* low-density a-InGaZnO4 (ρ = 4.75 g/cm³), O atom (bonded to 2 In and 1 Ga; 3.66 Å from the defect) at an O vacancy holding one H (charge -1; as H on metal; the missing O was bonded to 1 In, 1 Ga and 1 Zn; nearest metals In at 2.0 Å, Zn at 2.0 Å, Ga at 2.0 Å, Ga at 3.0 Å and Zn at 3.7 Å): LAK on r²SCAN geometries (remark: such values missed their lab check; a learned potential made the glass; it may ionize in a larger cell; metals trap two of the electrons, and in HSE06 such forms are almost never as stable as charge +1) nuclear quadrupole coupling constant C_Q of ¹⁷O 5.05 MHz